First-principles data

Task: estimate the PBE result for a Cu atom occupying a Zn lattice site in monoclinic Be3ZnO3Se (Pm, #6) (on 1 of 4 sublattice sites) (remark: doubtful: it includes the strain energy of another functional's geometry).
Answer: substitution energy E_sub 0.89 eV

Task: estimate the PBEsol result for a W atom occupying a Nb lattice site (next to 4 C and 1 N) in tetragonal Nb2Cr2CN (P4mm, #99) (on 1 of 8 sublattice sites).
Answer: substitution energy E_sub 1.03 eV

Q: What does PBEsol give for Al substituting for Co (next to 6 Co, 1 Ge and 6 Si) in Co4GeSi3 (R3) (1 in 16)?
A: The substitution energy E_sub is 2.24 eV.

Task: estimate the r2SCAN result for a Cd atom occupying a Mg lattice site in tetragonal Mg-Ag-Zn compound MgAg6Zn (P4/mmm, #123) (on 1 of 4 sublattice sites).
Answer: substitution energy E_sub 0.37 eV

Task: estimate the SevenNet-l3i5 (machine-learned potential) result for a Br atom occupying a Se lattice site (next to 3 Cr) in trigonal chromium platinum selenide CrPtSe4 (P-3m1, #164) (on 1 of 16 sublattice sites) (remark: doubtful: it includes the strain energy of another functional's geometry).
Answer: substitution energy E_sub -0.51 eV

Task: estimate the MACE-MPA-0 (machine-learned potential) result for B substituting for C (next to 3 Si and 1 W) in WSiC2 (P3m1) (1 in 18).
Answer: substitution energy E_sub 1.00 eV

Q: What does r2SCAN give for Bi substituting for Hf in HfZrTi2O8 (Cmm2) (1 in 4) (remark: doubtful: two programs disagree under PBEsol)?
A: The substitution energy E_sub is 8.84 eV.

Q: What does PET-OMat-S (machine-learned potential) give for a Zn atom occupying a Ga lattice site (next to 2 Bi and 2 Sb) in tetragonal Ga4Sb3Bi (P-4m2, #115) (on 1 of 16 sublattice sites)?
A: The substitution energy E_sub is 0.15 eV.

Q: What does r2SCAN give for Cu substituting for Zn (4-fold site) in Co3Zn2O8 (P63mc) (1 in 4) (remark: doubtful)?
A: The substitution energy E_sub is 2.24 eV.

Task: estimate the PBE result for a P atom occupying a S lattice site in a sheet of tungsten sulfide WS2 (biaxially strained in plane by -2%, doped at 1 in 24).
Answer: substitution energy E_sub 1.89 eV

Q: What does SevenNet-l3i5 (machine-learned potential) give for a Ga atom occupying a Ge lattice site in tetragonal GeSi2C2Sn (I-4m2, #119) (on 1 of 5 sublattice sites) (remark: doubtful: it relaxed to a cell whose proportions differ from the given one's by over 8%)?
A: The substitution energy E_sub is 0.25 eV.

Task: estimate the PBE result for an O atom occupying a F lattice site in rhombohedral Sc2H3F3 (R32, #155) (on 1 of 12 sublattice sites).
Answer: substitution energy E_sub 2.57 eV